Calculated properties

PBE+rVV10L predicts that a sheet of Ti2Se3S has an electron affinity of 5.7 eV. DFT-PBEsol gives an isolated sheet of Sn₃PbS₂Se₂ (remark: doubtful) an electron affinity of 3.4 eV. DFT (r2SCAN) predicts that an isolated sheet of W₂S₃Se (in-plane uniaxial ε = -1%, ⊥ shortest lattice translation) (remark: doubtful) has an electron affinity of 3.5 eV. DFT (LDA) gives an isolated sheet of arsenic triselenide (+2.4% uniaxial strain along the shortest lattice vector, other dimensions fixed) an electron affinity of 4.9 eV.